DFT results

Crystal & Space group & System & Method & Remark & Result \\
\hline
o-HfO2 & Pca2_1 & aluminum substitutional on hafnium, total magnetic moment 2 μB for q = +1 and 1 μB for q = 0 & HISS & the same atoms are lower as another defect; the host itself traps this carrier about as well; this method missed its lab check & (+1/0) donor level above the valence band 1.01 eV; (+1/0) donor level below the conduction band 5.96 eV \\
amorphous In-Zn oxide (In:Zn = 1:5) & - & Zn atom (neighbours O at 1.94, 2.00 and 2.02 Å; H at 1.61 Å; nearest metal In at 2.85 Å; 1.61 Å from the defect) at an O vacancy with one H 4.0 Å away (charge -1; as H on metal; the missing O was bonded to 4 Zn; the metals nearest to the vacant site are In at 1.9 Å, Zn at 2.0 Å, Zn at 2.0 Å, Zn at 2.0 Å and In at 3.2 Å) & LAK ΔSCF on r2SCAN geometries & not checked against measurements; a learned potential made the glass; it may ionize in a larger cell; metals trap two of the electrons, and in HSE06 such forms are almost never as stable as charge +1; without the cell's charged background, about 0.2 eV higher per unit of positive charge & EB(Zn 2p) − ⟨EB(Zn 2p, defect-free film)⟩ -0.11 eV \\
amorphous In-Zn oxide (In:Zn = 1:1) & - & O atom (bonded to 2 In and 1 Zn; to 3 In and 1 Zn without the defect; 3.34 Å from the defect) at interstitial H (charge -1; as a hydroxyl; nearest metals Zn at 2.3 Å, Zn at 2.5 Å, In at 2.8 Å, Zn at 3.3 Å and In at 3.3 Å) & LAK on r2SCAN geometries & such values missed their lab check; a learned potential made the glass; it may ionize in a larger cell; metals trap two of the electrons, and in HSE06 such forms are almost never as stable as charge +1 & ¹⁷O NMR quadrupolar coupling parameter C_Q 3.74 MHz \\
Cu(cyclo[CCHCHCHCH])(P(CH3)3) adsorbed on Al/Cu-terminated η2-CuAl(001) (axes b < c < a) & - & - & r2SCAN+rVV10//rev-vdW-DF2 & the same calculation in rev-vdW-DF2 missed its lab check & formation energy w.r.t. Cu(s) + CH4(g) + PH3(g) + H2(g) 6.34 eV \\
4H-SiC & - & interstitial ruthenium atom, overall spin moment 1 μB when the defect charge is +1, 0 μB when it is 0, metastable arrangement when it is +1 & HISS & one charge is never the lowest (negative U); such values missed their lab check & reorganization energy in charge state +1, from the optimized geometry of charge state 0 0.46 eV; Huang–Rhys factor S for relaxation in charge state +1 from the geometry of charge state 0 7.9; energy of the effective phonon mode at charge +1, 1D configuration coordinate for the +1/0 transition 52 meV; reorganization energy in charge state 0, from the optimized geometry of charge state +1 0.52 eV; Huang–Rhys factor S for relaxation in charge state 0 from the geometry of charge state +1 8.2; energy of the effective phonon mode at charge 0, 1D configuration coordinate for the +1/0 transition 58 meV \\
an O vacancy holding one H in amorphous In-Y oxide (In:Y = 5:1) & - & - & r2SCAN & a learned potential made the glass; not checked against measurements; the RPA puts such levels lower in energy; some of its traps are shallow in r2SCAN, and may ionise in a larger cell & σ of ε(+1/-1) over sites 0.24 eV; standard deviation of the (+1/-1) charge transition level over sites, after any downhill hop in each charge state 0.23 eV \\
MoP & P-6m2 & cleavage on the (10-11) plane, WC-type structure, cut between atomic planes 1.75 Å apart, with Mo outermost on one side and P on the other & r2SCAN & r2SCAN probably overstates the clean faces' magnetism & decohesion stress at 0.15 Å opening without atomic relaxation 21.9 GPa; decohesion stress at 0.3 Å opening without atomic relaxation 32.9 GPa; decohesion stress at 0.45 Å opening without atomic relaxation 36.7 GPa; decohesion stress at 0.5 Å opening without atomic relaxation 36.9 GPa; decohesion stress at 0.6 Å opening without atomic relaxation 36.1 GPa; decohesion stress at 0.8 Å opening without atomic relaxation 31.7 GPa \\
wurtzite GaN & P6_3mc & pair made of a zinc substitutional on gallium and a calcium substitutional on gallium, charge -1, spin 1/2, about Cs symmetry, nucleus: Ga with 4 N at 1.91 to 1.96 Å, 3.42 Å from the atom with the most spin, mean of 2 alike & DD-PBE0 on HSE06 geometries & the isotropic part lacks core polarization & isotropic hyperfine parameter a(⁶⁹Ga) -7.96 MHz; anisotropic part (A∥ − a_iso)/2 of the ⁶⁹Ga hyperfine interaction 0.39 MHz \\
Al2O3 on (001) silicon & - & O atom (bonded to 1 H at 0.98 Å and 2 Al at 1.86 to 1.93 Å; bonded to the added H; 2.3 Å into the amorphous Al2O3 from the interface) at an O vacancy with added 2 H (charge +2; 1.0 Å into the amorphous Al2O3 from the interface) in a stack & PBEsol ΔSCF on HSE06 geometries & atoms' shifts narrowly missed their lab check; one small model of the interface; includes a wider rearrangement of the stack; the passivant doesn't stay bonded at the defect & O 1s core-level shift (CLS) referenced to the same atom in the defect-free cell 2.31 eV; initial-state O 1s binding energy shift relative to the same atom in the defect-free structure 2.07 eV; final-state contribution to the O 1s core-level shift relative to the same atom without the defect 0.24 eV \\
(110)-oriented MgF2 surface & - & top Mg atom (originally bonded to 5 F) carrying 1 SCH3 (the surface has 1 F fewer), 1.58 nm² surface cell & r2SCAN+rVV10 & - & Bader charge of the Mg atom 1.79 e; sum of the Bader charges of the ligands -0.80 e; Δz of the Mg atom (positive outward) 0.10 Å; shortest bond distance from the Mg atom to the surface 1.99 Å; number of unbroken bonds between the Mg atom and the surface 5 \\
2H-MoSe2 & P63/mmc & I on Se's site & r2SCAN+rVV10 with HSE06 band edges & not converged with the cell's size; this method missed its lab check & (+1/0) donor level above the valence band 1.06 eV; (+1/0) donor level below the conduction band 0.33 eV \\
amorphous In-Ga-Zn oxide (In:Ga:Zn = 3:2:1) & - & O atom (neighbours In at 2.06 Å (which has 6 O), In at 2.06 Å (6 O), In at 2.13 Å (6 O); 3.76 Å from the defect) at interstitial H (charge -1; as H on metal; nearest metals Ga at 1.5 Å, In at 2.3 Å, Ga at 3.4 Å, Ga at 3.7 Å and Zn at 3.8 Å) & r2SCAN & such values missed their lab check; a learned potential made the glass; usually not the lowest form at this charge; includes a lasting rearrangement of the glass & ¹⁷O NMR quadrupolar coupling parameter C_Q 4.34 MHz; asymmetry ηQ of the quadrupole coupling tensor 0.46 \\
argutite (GeO2) & - & pair made of a nitrogen substitutional on oxygen and a nitrogen substitutional on oxygen, charge -1, spin 1/2, about C1 symmetry, nucleus: O with 3 Ge at 1.85 to 1.91 Å, 2.71 Å from the atom with the most spin & DD-PBE0 on HSE06 geometries & - & isotropic part of the ¹⁷O hyperfine tensor -3.28 MHz; ¹⁷O anisotropic hfi parameter (A∥ − a)/2 -2.53 MHz; ¹⁷O quadrupolar coupling constant CQ 7.54 MHz; N↑ − N↓ in the atom's Voronoi cell 0.012 electrons \\
cubic Si & Fd-3m & K_i at the core of the undissociated screw dislocation, Burgers vector 1/2⟨110⟩, line along ⟨110⟩, core structure: glide set, reconstructed with a double period, one defect per 15.4 Å of line & r2SCAN & not checked against measurements & charge transition level ε(+1/-1) in the bulk, relative to the VBM 0.56 eV \\
monoclinic Ga2O3 & - & palladium substitutional on gallium, charge 0, spin 1/2, on the Ga site with 6 O at a mean 2.00 Å, about C1 symmetry, nucleus: O with 2 Ga at 1.83 to 1.84 Å and 1 Pd at 2.00 Å, 2.0 Å from the atom with the most spin & PBEsol on HSE06 geometries & - & isotropic part of the ¹⁷O hyperfine tensor -13.7 MHz; ¹⁷O anisotropic hfi parameter (A∥ − a)/2 -1.97 MHz; ¹⁷O quadrupolar coupling constant CQ 8.14 MHz; N↑ − N↓ in the atom's Voronoi cell 0.009 electrons \\
reconstructed amorphous SiO2 with OH, plus 2.8 HF per nm² & - & recoil ejection of SiF2 from the surface, whole SiF2 group kicked along the outward surface normal, 2 Si–O bonds to the surface, group's Si atom 3.09 Å below the topmost atom, 1.45 nm² cell, 0 K & r2SCAN & a learned potential made the glass & average Si-O bond length to the surface before the kick 1.60 Å; mean d_Si-F within the group before the kick 1.58 Å; net Bader charge on the group before the kick 1.57 e; q(Si) of the kicked atom (Bader partitioning, before recoil) 3.25 e; average Bader charge on the bonded O neighbours prior to recoil -1.62 e \\